Task: estimate the rev-vdW-DF2 with HSE06 band edges result for an arsenic interstitial (As$_{i}$) in sellaite (magnesium fluoride) (each chemical potential set to the energy per atom of the pure element) (remark: a lower state may be missing; not checked against measurements).
Answer: formation energy with Fermi level in mid gap 5.94 eV and most stable charge with Fermi level in mid gap 1 e